D03 PrMg3, (1 1 0) slab, 5.2 Å thick; PBEsol+SOC; largest atomic spin magnetic moment: 2.135 Bohr magnetons; maximum absolute site-resolved orbital moment m_orb: 1.885 Bohr magnetons
rhombohedral Cd7STe6 (R3m), v_Cd^0 center (site 5 of 7), relative to the pure elements, supercell of 42 atoms; LDA (remark: doubtful: it includes the strain energy of another functional's geometry); E_f: 2.95 eV